DFT results

At the r2SCAN level, half-Heusler HfPtGe in F-43m shows an electron effective mass of 1.00 m_0.
At the r²SCAN+rVV10 level, 2H-carborundum in P63mc, no. 186 (+2.25% [0001]/[11-20] shear strain) shows an electron effective mass of 0.35 m_0. When unstrained SiC (α, P63mc) is measured, the electron mass is 0.6 m_e (averaged effective mass).
According to LDA, B2NP in P3m1, no. 156 ((0001) biaxial strain, ε = +0.75%) has an electron effective mass of 0.40 m_0.
At the PBEsol level, zinc monoxide (ZnO) in F-43m, no. 216 (-2.4% uniaxial deformation along [110]) shows an electron effective mass of 0.12 m_0. Measurements on unstrained ZnO (P63mc) find an electron mass of 0.28 m_e (density-of-states).
At the PBEsol level, wurtzite magnesium selenide shows an electron effective mass of 0.19 m_0.
At the r2SCAN level, rhombohedral germanium(II) telluride ((0001) biaxial strain, ε = -2%) shows an electron effective mass of 0.31 m_0.
According to r2SCAN, rorisite (CaFCl) in P4/nmm has an electron effective mass of 0.65 m_0.
At the PBE+D3(BJ) level, hexagonal trisodium antimonide ((0001) biaxial strain, ε = -2%) shows an electron effective mass of 0.08 m_0.